Calculated properties

| crystal | symmetry | case | functional | result |
|---|---|---|---|---|
| tetragonal SrCa2YPt intermetallic | P4/mmm, No. 123 | neutral antisite calcium on the yttrium sublattice, 30-atom supercell | r2SCAN meta-GGA | density of states N(E) averaged over approximately EF ± 0.4 eV 0.750 states/eV per atom |
| tetragonal Y5AgIn4 intermetallic | P4/mmm, No. 123 | - | DFT (PBEsol) | minimum optical phonon frequency ω_min at the Γ point (imaginary modes negative) 43.11 cm⁻¹ |